Simulation summary

Formula; Space group; Case; Theory; Remark; Result
Al2BP2As; I-4m2, No. 119; -; optB86b-vdW; doubtful: it includes the strain energy of another functional's geometry; formation energy per atom -0.27 eV/atom
NbCo; P63/mmc, No. 194; neutral V_Nb (16-fold site), supercell of 36 atoms; DFT-r2SCAN; -; "average outward breathing displacement of the defect's nearest neighbours -0.024 Å; maximum change in position of a host atom 0.530 Å"
MgZn2S2Se; Imm2; (010) surface, 11.8 Å film; PET-OMat-S (machine-learned potential); -; surface energy σ 0.42 J/m^2
RhCu5; C2/m, No. 12; -; DFT (LDA); -; electronic density of states near the Fermi level (within about 0.2 eV) 0.472 states/eV per atom
strontium thioaluminate; Cccm, No. 66; Sn_Al, site fraction 1/12; DFT-HSE06; doubtful: it includes the strain energy of another functional's geometry; energy of substitution 3.41 eV
2H-tungsten telluride; P63/mmc, No. 194; isolated sheet, 1 ML; PBE0@PBE; -; VBM depth below vacuum 5.24 eV
Hf2Zn2Ga; Cmmm; (110) surface, 4.0 Å film; HSE12+SOC; -; electronic density of states near the Fermi level (within about 0.2 eV) 0.256 states/eV per atom
Rh2Zn; I4/mmm, No. 139; (001) face, t_film = 10.9 Å; r2SCAN+rVV10; -; workfunction 5.18 eV
NbSe2; P-6m2; Ir substituting for Nb (site 1 of 3), 1 in 12; rVV10; -; energy of substitution 1.55 eV
Cu4Hg2SiGeS4Se4; P1; -; PBEsol+D3(BJ); doubtful: it includes the strain energy of another functional's geometry; formation energy per atom -0.30 eV/atom
Ti2IrPtCu2Al2; P-4m2, No. 115; Pb_Al, site fraction 1/8; DFT-r2SCAN; -; "unit-cell edge length a 4.334 Å; unit cell dimension c 6.136 Å; average distance from the dopant site to its 8 nearest neighbors 2.799 Å; atomic volume change ΔΩ/Ω0 2.192 %"
Ba2CaCdTi2Se8; Pm, No. 6; -; PET-OMat-S+D3(BJ) (machine-learned potential); -; frequency of the highest optical mode at Γ in the computed cell 378.6 cm^-1
RbNbCl6; R-3m, No. 166; (11-20) face, t_film = 4.8 Å; r2SCAN+rVV10; -; VBM depth below vacuum 7.82 eV
Hf3Zr3FeSe2; P31m, No. 157; -; DFT-HSE06; -; electronic density of states near the Fermi level (within about 0.4 eV) 0.444 states/eV per atom
Ca3Y; P4/nmm, No. 129; (001) face, t_film = 21.5 Å; r2SCAN+SOC; -; electronic density of states near the Fermi level (within about 0.2 eV) 1.243 states/eV per atom
PbTe2; Pnnm; (001) surface, 4.7 Å film; SCAN; -; VBM depth below vacuum 4.83 eV